formula & symmetry & case & functional & V/N [Å³ per atom] \\
\hline
V4TiC5 & R-3m & at 1.5 GPa & HSE & 9 \\
Hf$_5$Fe$_4$Ge & P4/mmm & - & MACE-MPA-0 (machine-learned potential) & 16 \\
CuHg$_2$GaSe$_4$ & Ama2 & - & GGA-PBEsol & 25 \\
Sr2HfNbSe6 & P4/mmm & - & MACE-MPA-0 (machine-learned potential) & 27 \\